First-principles data

When bismuth orthoarsenate (I41/a, #88) is calculated with HSE06 with spin-orbit coupling where it matters, at 300 K, the density-of-states mass of the electrons in HSE06 is 1.82 mₑ.